First-principles data

Calculations on a neutral H interstitial in CrCo4 (C2/m, monoclinic) (30-atom cell, Co-rich growth conditions) with r2SCAN+rVV10 (remark: doubtful: it includes the strain energy of another functional's geometry) yield a formation enthalpy of 0.02 eV.
Calculations on a neutral Zn antisite on the Mg site (site 2 of 3) in ordered Mg0.75Zn0.25O (C2/m, monoclinic) (32-atom cell, μi = μi(pure element)) with SevenNet-0 (machine-learned potential) yield a formation enthalpy of 2.56 eV.
With PBEsol, we obtain for a neutral H interstitial in K2RuO2F4 (C2/m) (36-atom cell, from the pure elements) a formation enthalpy of -0.98 eV.
Calculations on a neutral Al antisite on the As site (site 1 of 3) in GaAl6P4As3 (R3m, rhombohedral) (42-atom cell, μi = μi(pure element)) with PBEsol yield a formation enthalpy of 3.68 eV.
With PET-OMat-S (machine-learned potential), we obtain for a neutral In vacancy (site 2 of 2) in Y3Sc3In2N8 (Pm) (32-atom cell, from the pure elements) a formation enthalpy of 4.55 eV.
With HSE06, we obtain for a neutral Ga-on-P antisite in In2Ga2PAs3 (P3m1) (32-atom cell, from the pure elements) (remark: doubtful: it includes the strain energy of another functional's geometry) a formation enthalpy of 2.30 eV.
Calculations on a neutral Ni vacancy in MgCoNi2C (P4/mmm, tetragonal) (30-atom cell, μi = μi(pure element)) with HSE06 (remark: doubtful: it includes the strain energy of another functional's geometry) yield a formation enthalpy of 0.83 eV.
With PBEsol, we obtain for a neutral Rh antisite on the Mo site in MoRh7 (Fm-3m, cubic) (32-atom cell, Mo-rich growth conditions) a formation enthalpy of 0.83 eV.
Calculations on a neutral As vacancy (site 1 of 3) in Al6PAs3Sb2 (P3m1) (48-atom cell, from the pure elements) with SevenNet-0+D3(BJ) (machine-learned potential) yield a formation enthalpy of 2.63 eV.
With PBEsol+D3(BJ), we obtain for a neutral H interstitial in MgZn6O7 (Cm, monoclinic) (28-atom cell, μi = μi(pure element)) (remark: doubtful: it includes the strain energy of another functional's geometry) a formation enthalpy of 1.17 eV.
Calculations on a neutral O vacancy in BaRhBiO6 (P312, trigonal) (27-atom cell, μi = μi(pure element)) with vdW-DF2 (remark: doubtful: it includes the strain energy of another functional's geometry) yield a formation enthalpy of 1.55 eV.
Calculations on a neutral Li-on-Na antisite in NaLiH2S2 (C2) (24-atom cell, from the pure elements) with r2SCAN+D4 (remark: doubtful: it includes the strain energy of another functional's geometry) yield a formation enthalpy of -0.02 eV.
With PBEsol, we obtain for a neutral Mo-on-Co antisite (site 2 of 2) in MoCo6Al (P-6m2) (24-atom cell, from the pure elements) a formation enthalpy of 0.72 eV.
Calculations on neutral interstitial Nb in NaBaNb2O6 (Cmmm, orthorhombic) (30-atom cell, μi = μi(pure element)) with HSE06 (remark: doubtful: it includes the strain energy of another functional's geometry) yield a formation enthalpy of 3.46 eV.
Calculations on a neutral Si vacancy (site 6 of 8) in Pt5Ni3Si8 (Pm, monoclinic) (32-atom cell, μi = μi(pure element)) with PBEsol yield a formation enthalpy of 1.19 eV.
Calculations on a neutral H interstitial in RbLi2InCl6 (R-3, rhombohedral) (30-atom cell, μi = μi(pure element)) with MACE-MPA-0 (machine-learned potential) yield a formation enthalpy of 1.24 eV.
Calculations on a neutral As antisite on the In site in In2Al2P3As (Fmm2, orthorhombic) (32-atom cell, μi = μi(pure element)) with PBEsol yield a formation enthalpy of 1.75 eV.
With PBEsol, we obtain for a neutral Pd vacancy (11-fold site) in CoPd5As (P4/mmm) (28-atom cell, from the pure elements) a formation enthalpy of 1.34 eV.
Calculations on a neutral Zr vacancy in Zr3PtCu2Al3 (P31m) (27-atom cell, from the pure elements) with PET-OMAD-S (machine-learned potential) yield a formation enthalpy of 3.22 eV.
Calculations on a neutral Pd antisite on the Al site in Pt2Pd5Al (Pbam, orthorhombic) (32-atom cell, μi = μi(pure element)) with r²SCAN yield a formation enthalpy of 2.63 eV.
Calculations on neutral interstitial Te in SnGe4Se4Te (Cm, monoclinic) (30-atom cell, μi = μi(pure element)) with PET-OMAD-S (machine-learned potential) yield a formation enthalpy of 1.61 eV.
With OFR2, we obtain for a neutral Ti vacancy in ScTiSnN (P6_3mc, hexagonal) (32-atom cell, μi = μi(pure element)) (remark: doubtful: it includes the strain energy of another functional's geometry) a formation enthalpy of 2.34 eV.
With r2SCAN-L, we obtain for a neutral Cu interstitial in YSO (Cmce) (36-atom cell, from the pure elements) (remark: doubtful: it includes the strain energy of another functional's geometry) a formation enthalpy of 3.32 eV.
With vdW-DF, we obtain for a neutral vanadium vacancy in VIrO5 (C2/c, monoclinic) (28-atom cell, μi = μi(pure element)) (remark: doubtful: it includes the strain energy of another functional's geometry) a formation enthalpy of 10.13 eV.